First-principles data

crystal, symmetry, functional, calculated Eg^dir [eV]
BaLaTaO5, No. 2, DFT (r2SCAN), 3.56